First-principles data

cobalt(II) iodate (P3); r²SCAN+U; D_calc 5.22 g/cm^3; formation energy ΔEcp relative to the most competing phases 17 meV/atom; vs measured: Co(IO3)2 (phase not stated): density 5.08 g/cm³
Hf2GaAl (C2/m); DFT-r2SCAN; D_calc 10.00 g/cm^3; formation energy ΔEcp relative to the most competing phases 44 meV/atom; atomization energy per atom 5.28 eV per atom; total DOS at the Fermi energy 0.43 per eV per atom